## Ti3NiCu8 (P-3m1)
DFT-HSE06 results
calculated band-gap energy: 0.00 eV

## CoAuBi3 (P21/m), +2% biaxial strain in the (001) plane, other dimensions held
TM results
calculated band-gap energy: 0.00 eV

## MgLaAg2Zn2 (P-3m1)
DFT-PBEsol results
calculated band-gap energy: 0.00 eV

## ZrTi2B6 (R-3m), on the lattice of Ti2GaB6
SCAN results
calculated band-gap energy: 0.00 eV

## Na2CaHfTe4 (P2/m), at 6 GPa
WC results
calculated band-gap energy: 0.00 eV

## Mg2Co3Ga (R-3m), -2% biaxial strain in the (0001) plane
DFT-HSE06 results
calculated band-gap energy: 0.00 eV

## K2PdSe2 (Cmc21)
DFT-PBEsol results
calculated band-gap energy: 0.97 eV

## KRb3SeTe (R3m)
DFT (LDA) results
calculated band-gap energy: 1.71 eV

## MgHg4O5 (I-4)
ωB97X results
calculated band-gap energy: 4.50 eV

## CaPbF6 (Fm-3m), at 2 GPa
evGW0@PBEsol results
calculated band-gap energy: 7.99 eV

## GaAlN2 (I-42d)
r2SCANh results
calculated band-gap energy: 4.15 eV

## Zr3NbAg2 (P4/mmm)
DFT (LDA) results
calculated band-gap energy: 0.00 eV